Calculated properties

Crystal	Space group	Case	Functional	Result
monoclinic Cr3Se4	C2/m	+1.6% uniaxial strain along [010], other dimensions held	PBE	net moment 1.43 μB/atom
rhombohedral ordered InP0.8Sb0.2	R3m, no. 160	biaxially strained by -2% in the (11-20) plane	PBEsol	lattice constant c 51.17 Å; density 5.139 g/cm³; mean distance to the nearest neighbour 2.542 Å; shortest distance from Sb to its first shell of neighbours 2.708 Å; longest distance from Sb to its first shell of neighbours 2.778 Å; strain normal to the (11-20) plane 1.664 %